| Compound | Method | Y-S distance to the leaving ligand in the reactant [Å] | Total Wiberg-Mayer bond order to the leaving ligand | Relaxed force constant of the bond that breaks [N/m] | Bader charge on the leaving ligand in the reactant [e] | Electronic dissociation energy to unrelaxed fragments [kJ/mol] |
|---|---|---|---|---|---|---|
| gas-phase reaction YCp3(SMe2) → YCp3 + Me2S | PBE0-D3(BJ) | 2.901 | 0.38 | 45 | 0.04 | 85 |